Task: estimate the DFT-HSE06 result for strontium hexafluoroplumbate(IV) (P312) (at the lattice parameters of SrSnF₆).
Answer: calculated Eg (direct) 6.007 eV